{"formula": "Ca₆N₃ICl₂", "sg": "P3̄m1, #164", "xc": "HSE", "computed minimum direct band gap [eV]": 3.52, "computed band-gap energy (incl. SOC) [eV]": 3.02, "computed direct gap Eg,dir with spin-orbit coupling included [eV]": 3.29}
{"formula": "BiLuO₃", "sg": "Pnma, #62", "xc": "r²SCAN", "C44 [GPa]": 76.9, "C55 [GPa]": 59.7, "C66 [GPa]": 65.3}